- O diffusion along the coincidence interface of Ru(0001) with Ti-terminated TiN(111), 16:13 surface unit cells, twist angle 13.9°, in-plane strain in TiN of 0.3% and 0.3%: DFT-PBEsol (remark: the same calculation in r2SCAN missed its lab check; an idealized interface) activation energy for diffusion along [2-1-10] (including any defect formation energy) 1.78 eV, activation energy for diffusion along [01-10] (including any defect formation energy) 1.78 eV, activation energy in the easiest direction minus the bulk value 0.74 eV, lowest grain-boundary diffusion activation energy relative to bulk, including the segregation energy -2.99 eV